According to HSE06-D3(BJ)//r2SCAN+rVV10, the ligand transfer O* + TiF4 → O-TiF3* + F*, which hands F to a top Si atom (originally bonded to 4 O) on amorphous SiO2 with 1.4 free OH per nm² (1.45 nm² cell) (remark: not checked against measurements; one patch of a glass that a learned potential made; the site is in a strained three-membered ring; the surface is metastable, as it has a lower form) has an adsorption energy before reaction (negative if bound) of -0.95 eV and a ΔE from the separated reactants to the product of -2.00 eV.